DFT results

r2SCAN predicts that the (104) surface of Al4 Co1 Cu3 (P4/mmm) has a molecular NH3 adsorption energy (DFT, r2SCAN) of -0.71 eV.
r2SCAN predicts that the (510) surface of O2 Sc5 (C2/c) has a molecular NH3 adsorption energy (DFT, r2SCAN) of -0.96 eV.
r2SCAN gives the (10-10) surface of In1 S1 Y2 (P6_3/mmc) a molecular NH3 adsorption energy (DFT, r2SCAN) of -0.96 eV.
r2SCAN predicts that the (101) surface of As1 Ce1 O1 (I4/mmm) has a molecular NH3 adsorption energy (DFT, r2SCAN) of -0.85 eV.
r2SCAN gives the (0001) surface of C2 Sb2 Ti3 V1 (P3m1) a molecular NH3 adsorption energy (DFT, r2SCAN) of -1.53 eV.
r2SCAN gives the (110) surface of α-gadolinium dicarbide a molecular NH3 adsorption energy (DFT, r2SCAN) of -0.70 eV.
r2SCAN predicts that the (010) surface of Bi1 Zr1 (Cmcm) has a molecular NH3 adsorption energy (DFT, r2SCAN) of -1.27 eV.
r2SCAN predicts that the (001) surface of Co1 La2 Sb4 (P-4m2) has a molecular NH3 adsorption energy (DFT, r2SCAN) of -0.66 eV.
r2SCAN gives the (110) surface of O4 V1 Zn2 (Imma) a molecular NH3 adsorption energy (DFT, r2SCAN) of -1.23 eV.
r2SCAN predicts that the (510) surface of Nb2 Ta2 Ti1 (C2/m) has a molecular NH3 adsorption energy (DFT, r2SCAN) of -1.04 eV.
r2SCAN gives the (010) surface of Al2 La2 Sn1 (Cmcm) a molecular NH3 adsorption energy (DFT, r2SCAN) of -0.64 eV.
r2SCAN predicts that the (001) surface of SrCoSi (P4/nmm) has a molecular NH3 adsorption energy (DFT, r2SCAN) of -0.58 eV.
r2SCAN gives the (100) surface of As1 Te1 (Fm-3m) a molecular NH3 adsorption energy (DFT, r2SCAN) of -0.17 eV.
r2SCAN predicts that the (211) surface of HoNbB4 (Pbam) has a molecular NH3 adsorption energy (DFT, r2SCAN) of -1.24 eV.
r2SCAN gives the (100) surface of Sc3MgO (Pm-3m) a molecular NH3 adsorption energy (DFT, r2SCAN) of -0.88 eV.
r2SCAN predicts that the (131) surface of PrCuGe2 (Cmcm) has a molecular NH3 adsorption energy (DFT, r2SCAN) of -0.90 eV.
r2SCAN gives the (111) surface of fluorite-type CoSi2 (Fm-3m) a molecular NH3 adsorption energy (DFT, r2SCAN) of -0.77 eV.
r2SCAN gives the (112) surface of Ag6 Ca1 Ga2 (P4/mmm) a molecular NH3 adsorption energy (DFT, r2SCAN) of -0.92 eV.
r2SCAN gives the (0001) surface of La1 Mg1 Ni2 Sn2 (P-3m1) a molecular NH3 adsorption energy (DFT, r2SCAN) of -0.85 eV.
r2SCAN predicts that the (112) surface of Be3 Co4 Ge1 (P4/mmm) has a molecular NH3 adsorption energy (DFT, r2SCAN) of -1.00 eV.
r2SCAN predicts that the (201) surface of Nd4 Pb1 Te3 (Cmmm) has a molecular NH3 adsorption energy (DFT, r2SCAN) of -0.95 eV.
r2SCAN gives the (10-14) surface of Ag1 Al1 Zn2 (R-3m) a molecular NH3 adsorption energy (DFT, r2SCAN) of -0.64 eV.
r2SCAN gives the (011) surface of Er7 Ni2 Te2 (Imm2) a molecular NH3 adsorption energy (DFT, r2SCAN) of -0.94 eV.
r2SCAN gives the (110) surface of Al11 Mg17 Pb1 (Cm) a molecular NH3 adsorption energy (DFT, r2SCAN) of -0.91 eV.
r2SCAN predicts that the (10-14) surface of PrTiN2 (R-3m) has a molecular NH3 adsorption energy (DFT, r2SCAN) of -0.71 eV.
r2SCAN predicts that the (103) surface of N2 Sc1 Ti2 (Immm) has a molecular NH3 adsorption energy (DFT, r2SCAN) of -0.81 eV.
r2SCAN gives the (110) surface of L21 ScNi2Ga a molecular NH3 adsorption energy (DFT, r2SCAN) of -1.10 eV.
r2SCAN predicts that the (0001) surface of Co1 Fe4 Ga2 (R-3m) has a molecular NH3 adsorption energy (DFT, r2SCAN) of -0.91 eV.
r2SCAN gives the (10-14) surface of C2 Nb1 Zr1 (R-3m) a molecular NH3 adsorption energy (DFT, r2SCAN) of -0.84 eV.
r2SCAN gives the (010) surface of B3 Nb1 Ti1 (Cmcm) a molecular NH3 adsorption energy (DFT, r2SCAN) of -1.16 eV.
r2SCAN gives the (001) surface of Mo1 N1 Zr1 (P4/nmm) a molecular NH3 adsorption energy (DFT, r2SCAN) of -0.74 eV.
r2SCAN predicts that the (010) surface of HoNiGe3 (Cmmm) has a molecular NH3 adsorption energy (DFT, r2SCAN) of -1.00 eV.